Simulation summary

compound, space group, case, functional, result
orthorhombic LaCoPt₂Al₂, "Cccm, no. 66", -, DFT-r2SCAN, modulus of rigidity (Hill average) 75.48 GPa; modulus of elasticity (Hill average) 193.7 GPa; max. Γ phonon freq. (computed cell) 413.5 cm-1; Poisson's ratio from the Hill-averaged bulk and shear moduli 0.283; polycrystalline longitudinal elastic wave velocity vl 4.919 km/s; isotropic aggregate VS 2.705 km/s
Y2H2SeS3, Pm, -0.75% uniaxial strain along [010], optB88-vdW, "E_strained − E_unstrained 0.286 meV/atom; σ (uniaxial, tension positive) -0.567 GPa"
orthorhombic Ag₆BiSb, "Pmm2, no. 25", -, DFT (LDA), calculated band-gap energy 0.00 eV
cubic Ti₂MoPt, "Fm-3m, no. 225", -, DFT-r2SCAN, calculated band-gap energy 0.00 eV